Crystal & Case & Functional & Average nearest-neighbour interatomic distance [angstrom] & Thickness between the outermost atoms [angstrom] & Average nearest-neighbor distance at the 6-coordinate Ti site [angstrom] \\
\hline
TiSSe & 2D sheet, fixed SnSSe cell & DFT (PBE) & 2.540 & 2.689 & 2.570 \\